Computed values

1. Ag3Sb in Pmmn, orthorhombic: DFT (PBEsol) calculated band-gap energy 0.00 eV; vs expt.: Ag3Sb (phase not stated): band gap = 0 eV (metallic, no gap)
2. Pt2Au2CdGe in P-6m2, hexagonal, at p = 1.5 GPa: PW91 calculated band-gap energy 0.00 eV
3. ordered In0.75Ga0.25N in Amm2, orthorhombic, at p = 6 GPa: r2SCAN+D4 calculated band-gap energy 0.17 eV
4. rock-salt ZrO in Fm-3m: HSE06 hybrid DFT calculated band-gap energy 0.00 eV